[HSE06+rVV10 on r2SCAN+rVV10 geometries] one W atom on free-standing monolayer 1H-MoS2 with two neighbouring empty S columns (remark: the same calculation in r2SCAN+rVV10 missed its lab check; at its deepest site the atom has taken the place of one Mo, which it pushed off): E_bind at the most favourable binding site, free-atom reference, positive when bound = 6.85 eV, energy of the lowest-energy site referenced to the adatom on the pristine sheet = -5.02 eV
[RPBE on rescaled r2SCAN geometries] Mo [Im-3m], C-N pair (interstitial C and interstitial N), 108-site supercell (remark: not checked against measurements; the interaction reaches far, so further shells and periodic images may matter): Eb of the most stable configuration found (Eb > 0 for attraction) = 0.343 eV
[PBEsol on rescaled r2SCAN geometries] AlRu [Pm-3m], C-H interstitial pair, CsCl-type structure, 108-site supercell, separation 2.37 Å, 2 shared host neighbours, C with 2 Al and 4 Ru neighbours, H with 2 Ru and 2 Al neighbours (remark: not checked against measurements): Eb (positive if bound) = -0.028 eV
[RPBE on r2SCAN+rVV10 geometries] one Re atom on free-standing monolayer 1T-SnS2 with one S vacancy in the upper face (remark: the same calculation in r2SCAN+rVV10 missed its lab check; a lower state that displaces an atom of the sheet isn't counted): E_bind at the most favourable binding site, free-atom reference, positive when bound = 5.11 eV, energy of the lowest-energy site referenced to the adatom on the pristine sheet = -0.66 eV